Within PET-OMAD-S (machine-learned potential), the Cu-Ir compound CuIr [P4/mmm] is found to have a transverse sound velocity v_t of the polycrystalline aggregate of 2.224 km s⁻¹ and a θ_D from the mean sound velocity of 317.5 K.

Within DFT-PBEsol, Pb3STe2 [P-3m1] (remark: without LO-TO splitting) is found to have a highest-frequency Γ mode without LO–TO splitting of 177 cm⁻¹.

hcp Ag (+1% uniaxial strain along [1-100]) was studied in EAM (force field), where its lowest zone-center optical phonon frequency (negative if imaginary) equals 77.29 cm⁻¹.

the Y-Ga compound YGa2 [P6/mmm] (+3.6% biaxial strain in the (0001) plane) was studied in DFT (r2SCAN), where its basal-plane ρλ equals 15.67 10⁻¹⁶ Ω m² and its ρλ product along [001] equals 11.02 10⁻¹⁶ Ω m².

rock-salt PbTe [Fm-3m] was studied in DFT-PBEsol, where its G_Hill equals 27.32 GPa, its E_Hill equals 68.23 GPa, its c11 equals 126.3 GPa, its c12 equals 4.73 GPa, its c44 equals 14.92 GPa and its highest Γ-point phonon frequency of the simulation cell equals 81.71 cm⁻¹. As measured, it has a shear modulus of 22 GPa (cubic, polycrystal, 293 K, isotropic average from single-crystal data), a Young's modulus of 54.1 GPa (rock salt, ultrasonic sound velocity), a C11 of 107.95 GPa (single crystal, 303.2 K), a C12 of 7.7 GPa (altaite, 298 K) and a C44 of 13.43 GPa (single crystal, 303.2 K).

Within PBEsol+D3, GaBP2 [P3m1] (remark: doubtful: the gap is so narrow that the bands may be inverted) is found to have an electron effective mass of 0.32 m_e.

TiWAlC (titanium tungsten aluminum carbide) [P6_3mc] was studied in DFT (LDA), where its near-Fermi-level density of states (DOS, window half-width ≈ 0.2 eV) equals 0.411 states/eV per atom.

Within PW91, O3-NaScO2 [R-3m] is found to have an electron effective mass of 1.20 m_e.

Within PET-OMAD-S (machine-learned potential), Li4ZnCd3As4 [P-43m] is found to have an atomic volume of 19.4 Å^3/atom.

Within rev-vdW-DF2, Ta3AlC (tantalum aluminum carbide) [Pm-3m] is found to have a compression modulus of 213 GPa.

YRh3C [Pm-3m] was studied in PET-OMAD-S (machine-learned potential), where its compression modulus equals 205 GPa.

Within DFT-PBEsol, AlBN2 [P-4m2] (+2% biaxial strain in the (110) plane) is found to have a calculated E_g^dir of 2.946 eV.

ordered Ga0.5Al0.5P [P-4m2] (+2% biaxial strain in the (001) plane) was studied in DFT (r2SCAN), where its reciprocal of the direction-averaged inverse hole effective mass equals 0.312 m_e, its strain-induced change in total energy equals 6.902 meV per atom and its average in-plane stress (tensile positive) equals 2.729 GPa.

Within DFT-PBE, ordered Cs0.25Na0.75F [Pm-3m] is found to have a compression modulus of 31 GPa.

Within PET-MAD-S 1.6 (machine-learned potential), InAg2Sb (indium silver antimonide) [P-6m2] is found to have an atomic volume of 23.2 Å^3/atom.

Within PET-OMat-S (machine-learned potential), antifluorite Mg2Sn [Fm-3m] is found to have a lowest zone-center optical phonon frequency (negative if imaginary) of 174.1 cm⁻¹.